Simulation summary

Compound, Symmetry, System, Functional, Remark, Result
ScNiCr2O6, "R3, #146", -, MS-PBEl, not the ground state, electronic density of states near the Fermi level (within about 0.2 eV) 0.484 states/eV per atom; electron spin polarization in an energy window around EF 100 %; largest local spin magnetic moment μ_spin 2.674 μ_B
Y4AuZn, "P4/mmm, #123", -, vdW-DF-C09, -, mean atomic volume 25.0 Å³/atom
KRb3Li4Te4, "I4mm, #107", ε_biax = -0.5% in the (001) plane, HISS, -, me* 0.26 m_0
ZnLuAlSe4, "I-4, #82", -, HSE06, -, calculated min. direct gap 3.632 eV; hole eff. mass (directional harmonic avg.) 1.529 m_0
Nb4V2Mo3, "P-3m1, #164", -, PET-OMat-S (machine-learned potential), -, mean atomic volume 16.4 Å³/atom
TiSe2, "R-3m, #166", external pressure of 2 GPa, r²SCAN+D3(BJ), -, electronic density of states near the Fermi level (within about 0.2 eV) 0.233 states/eV per atom; ⟨vF⟩ 3.684 10⁵ m/s
Ti3SnO8, "Immm, #71", -, GFN1-xTB (tight binding), -, mean atomic volume 9.2 Å³/atom
CS2, "Cmce, #64", ε_biax = +3% in the (010) plane, PET-OMat-S+D3(BJ) (machine-learned potential), -, mean atomic volume 26.4 Å³/atom
Ta3WS6, "R3, #146", -, PET-OMat-S (machine-learned potential), -, elastic constant C44 100.7 GPa; νH 0.353; polycrystalline P-wave velocity 4.649 km s⁻¹; shear sound speed (polycrystalline) 2.217 km s⁻¹; Debye temperature ΘD from the average sound velocity 284.1 K
Co4PdPt, "Cm, #8", -, EAM (force field), -, Hill shear modulus 58.71 GPa; Hill-averaged Young's modulus 160.3 GPa; νH 0.366; polycrystalline P-wave velocity 4.807 km s⁻¹; shear sound speed (polycrystalline) 2.212 km s⁻¹; Debye temperature ΘD from the average sound velocity 320.6 K
NiGeO3, Cmcm, -, vdW-DF-cx, -, calculated E_gap 0.00 eV
Cu2Al5, "R-3m, #166", ε_biax = -0.8% in the (0001) plane, EAM (force field), -, E_strain 0.980 meV per atom; average in-plane stress (tensile positive) -1.278 GPa